First-principles data

Calculations on the gas-phase protolysis TaH(NH2)2Cp2 + NH3 → Ta(NH2)3Cp2 + H2 with ωB97M-V//ωB97X-D3(BJ) yield an Eckart tunnelling factor κ at 100 °C for the highest TS of 2.6, an Eckart tunnelling factor κ at 200 °C for the highest TS of 1.8, an Eckart tunnelling factor κ at 300 °C for the highest TS of 1.5 and an Eckart tunnelling factor κ at 400 °C for the highest TS of 1.3.

With ωB97M-V//ωB97X-D3(BJ), we obtain for the gas-phase oxygen transfer NbCp(CO)3 + N2O → NbOCp(CO)3 + N2 an Eckart tunnelling factor κ at 100 °C for the highest TS of 1, an Eckart tunnelling factor κ at 200 °C for the highest TS of 1, an Eckart tunnelling factor κ at 300 °C for the highest TS of 1 and an Eckart tunnelling factor κ at 400 °C for the highest TS of 1.

With ωB97M-V//ωB97X-D3(BJ), we obtain for the gas-phase conversion of GeH3NH2 to GeH2(NH2)2 via protonolysis by NH3 with release of H2 an Eckart tunnelling factor κ at 100 °C for the highest TS of 4.1, an Eckart tunnelling factor κ at 200 °C for the highest TS of 2.2, an Eckart tunnelling factor κ at 300 °C for the highest TS of 1.7 and an Eckart tunnelling factor κ at 400 °C for the highest TS of 1.4.

With ωB97M-V//ωB97X-D3(BJ), we obtain for the gas-phase ligand exchange TiCpCl3 + AlCl3 → TiCl4 + AlCpCl2 an Eckart tunnelling factor κ at 100 °C for the highest TS of 1, an Eckart tunnelling factor κ at 200 °C for the highest TS of 1, an Eckart tunnelling factor κ at 300 °C for the highest TS of 1 and an Eckart tunnelling factor κ at 400 °C for the highest TS of 1.

With ωB97M-V//ωB97X-D3(BJ), we obtain for the gas-phase oxidative addition Pt(CH3)2(CO) + N2H4 → Pt(CH3)2(NH2)2(CO) (remark: spin-contaminated) an Eckart tunnelling factor κ at 100 °C for the highest TS of 1.4, an Eckart tunnelling factor κ at 200 °C for the highest TS of 1.3, an Eckart tunnelling factor κ at 300 °C for the highest TS of 1.2 and an Eckart tunnelling factor κ at 400 °C for the highest TS of 1.1.

With ωB97M-V//ωB97X-D3(BJ), we obtain for the gas-phase conversion of Ta(NH2)2Br3 to Ta(NH2)3Br2 via protonolysis by NH3 with release of HBr an Eckart tunnelling factor κ at 100 °C for the highest TS of 1, an Eckart tunnelling factor κ at 200 °C for the highest TS of 1, an Eckart tunnelling factor κ at 300 °C for the highest TS of 1 and an Eckart tunnelling factor κ at 400 °C for the highest TS of 1.

With ωB97M-V//ωB97X-D3(BJ), we obtain for the gas-phase conversion of SiF2(NH2)2 to SiF(NH2)3 via protonolysis by NH3 with release of HF an Eckart tunnelling factor κ at 100 °C for the highest TS of 1, an Eckart tunnelling factor κ at 200 °C for the highest TS of 1, an Eckart tunnelling factor κ at 300 °C for the highest TS of 1 and an Eckart tunnelling factor κ at 400 °C for the highest TS of 1.

With ωB97M-V//ωB97X-D3(BJ), we obtain for the gas-phase oxidative addition IrCl3 + H2O → IrH(OH)Cl3 an Eckart tunnelling factor κ at 100 °C for the highest TS of 3, an Eckart tunnelling factor κ at 200 °C for the highest TS of 1.9, an Eckart tunnelling factor κ at 300 °C for the highest TS of 1.6 and an Eckart tunnelling factor κ at 400 °C for the highest TS of 1.4.

Calculations on the gas-phase formation of Rh(CH3)(CO)2 and In(CH2CHCH2)(CH3)2 from Rh(CH2CHCH2)(CO)2 and In(CH3)3 via ligand exchange with ωB97M-V//ωB97X-D3(BJ) yield an Eckart tunnelling factor κ at 100 °C for the highest TS of 1, an Eckart tunnelling factor κ at 200 °C for the highest TS of 1, an Eckart tunnelling factor κ at 300 °C for the highest TS of 1 and an Eckart tunnelling factor κ at 400 °C for the highest TS of 1.

Calculations on the gas-phase reaction SiH(CH3)3 + SiH3N(CH3)2 → SiH(CH3)2(N(CH3)2) + SiH3CH3 with ωB97M-V//ωB97X-D3(BJ) yield an Eckart tunnelling factor κ at 100 °C for the highest TS of 1, an Eckart tunnelling factor κ at 200 °C for the highest TS of 1, an Eckart tunnelling factor κ at 300 °C for the highest TS of 1 and an Eckart tunnelling factor κ at 400 °C for the highest TS of 1.

With ωB97M-V//ωB97X-D3(BJ), we obtain for the gas-phase conversion of ZrCl3I to ZrCl2I2 via protonolysis by HI with release of HCl an Eckart tunnelling factor κ at 100 °C for the highest TS of 1.2, an Eckart tunnelling factor κ at 200 °C for the highest TS of 1.1, an Eckart tunnelling factor κ at 300 °C for the highest TS of 1.1 and an Eckart tunnelling factor κ at 400 °C for the highest TS of 1.1.

With ωB97M-V//ωB97X-D3(BJ), we obtain for the gas-phase insertion NbH3Cp2 + SiCl2 → NbH2(SiHCl2)Cp2 an Eckart tunnelling factor κ at 100 °C for the highest TS of 1, an Eckart tunnelling factor κ at 200 °C for the highest TS of 1, an Eckart tunnelling factor κ at 300 °C for the highest TS of 1 and an Eckart tunnelling factor κ at 400 °C for the highest TS of 1.

With ωB97M-V//ωB97X-D3(BJ), we obtain for the gas-phase conversion of InF3 to In(CH3S)F2 via protonolysis by CH3SH with release of HF an Eckart tunnelling factor κ at 100 °C for the highest TS of 1, an Eckart tunnelling factor κ at 200 °C for the highest TS of 1, an Eckart tunnelling factor κ at 300 °C for the highest TS of 1 and an Eckart tunnelling factor κ at 400 °C for the highest TS of 1.

With ωB97M-V//ωB97X-D3(BJ), we obtain for the gas-phase conversion of Ta(OH)2I3 to Ta(OH)3I2 via protonolysis by H2O with release of HI an Eckart tunnelling factor κ at 100 °C for the highest TS of 1, an Eckart tunnelling factor κ at 200 °C for the highest TS of 1, an Eckart tunnelling factor κ at 300 °C for the highest TS of 1 and an Eckart tunnelling factor κ at 400 °C for the highest TS of 1.